First-principles data

In5Bi3 [I4/mcm] by r2SCAN+rVV10 → atomic volume 28.2 Å3/atom
Sc4SnN3 [P63/mmc] by DFT (r2SCAN) → total magnetic moment per atom 0.00 μ_B/atom